Formula  System  Theory  Remark  Built-in voltage (top electron barrier minus bottom, at zero displacement field) [V]
shorted wurtzite-Al$_{0.67}$Sc$_{0.33}$N (0001) capacitor with W(110) as the lower and Al(111) as the upper electrode  8 cation planes thick, ordered alloy with zigzag chains of the rarer cation, bcc W and fcc Al strained to fit the film, abrupt single-domain model  TASK on r2SCAN+rVV10 geometries  not checked against measurements; an electrode reconstructed; such voltages were far off in lab checks, mostly with the wrong sign  -0.12